ordered MgS0.5Te0.5 (010) surface (Cm), 4.3 Å thin film by SevenNet-l3i5 (machine-learned potential) -> surface energy 0.27 J/m2
magnesium sulfide (MgS), slab cut parallel to the (001) plane, thickness ≈ 10 Å, Cd substituted for the outermost Mg by HSE06@PBE -> ionization energy 5.38 eV
Cu2Al3 (I4/mmm), (101) surface, 5.4 Å film by DFT-PBEsol -> mean distance to the nearest neighbour 2.486 Å, distance between the film's outermost nuclei 4.355 Å, shortest distance between two atoms 2.436 Å
ordered Sn0.5Ge0.5Sb (11-20) surface (R3m), 9.7 Å thin film by MACE-MPA-0 (machine-learned potential) -> surface energy 0.21 J/m2
LiBiO3 (R-3) by DFT-PBE -> energy of formation -1.21 eV/atom
rock-salt LaP (Fm-3m), (001) surface, 18.1 Å film by WC (remark: doubtful: it includes the strain energy of another functional's geometry) -> surface energy 0.69 J/m2
BiSbSeTe2 (C2/m), nanosheet, 2L by optB86b-vdW -> electron affinity 4.63 eV
Al3P2As (C222) by MACE-MPA-0 (machine-learned potential) -> shear modulus (Hill average) 42.32 GPa, Young's modulus (Hill average) 110.3 GPa
ZnGeAs2, (110) film, about 8 Å thick, with Bi for the outermost As by DFT-PBEsol (remark: doubtful: the gap is so narrow that the bands may be crossed or inverted) -> calculated band gap 0.06 eV
Zr2Al (I4/mcm), neutral C interstitial, supercell of 24 atoms by DFT-PBEsol -> density of states within about 0.4 eV of the Fermi level 0.973 states/eV per atom
RuNiGe4 (R-3m), neutral Ru vacancy, supercell of 24 atoms by DFT (LDA) -> density of states within about 0.4 eV of the Fermi level 0.480 states/eV per atom
TaNb2P3 (P-6m2), Mn substitutional on Nb, substituted fraction x = 1/8 by DFT-PBEsol -> density of states within about 0.4 eV of the Fermi level 0.330 states/eV per atom, spin polarisation near the Fermi level 13.53 %, net spin moment of the cell 1.324 μB, largest spin moment on one atom 1.697 μB
WPdSi (010) surface (Pnma), 7.3 Å thin film by DFT-PBE -> work function 4.61 eV
ordered Ga0.5Al0.5P (R3m), neutral antisite Ga on the P sublattice (next to 3 Al and 1 Ga), 28-atom cell, chemical potentials of the pure elements by DFT (LDA) (remark: doubtful: it includes the strain energy of another functional's geometry) -> defect formation energy 3.51 eV
Tl3Al3Se5Te (Cm) by r2SCAN+D4 -> volume 29.1 Å³/atom
MgHfP2 (R-3m), Se substitutional on P, substituted fraction x = 1/14 by DFT (LDA) -> lattice constant a 3.674 Å, lattice constant c 18.42 Å, mean distance from the doped site to its 6 nearest neighbours 2.727 Å, change in volume per atom 0.620 %